Computed values

1. ordered Hg0.5Mg0.5Se0.75Te0.25 (P-4m2, No. 115), -0.8% equibiaxial strain in (100): LDA (remark: without LO-TO splitting) highest optical phonon frequency at Γ 292 cm-1
2. RuO2 (Pa-3): r2SCAN (remark: without LO-TO splitting) highest optical phonon frequency at Γ 616 cm-1 [experimental value: RuO2 (rutile, P42/mnm): highest zone-centre phonon = 716 cm⁻¹ (single crystal, B2g, highest of Raman-active modes only, Raman scattering)]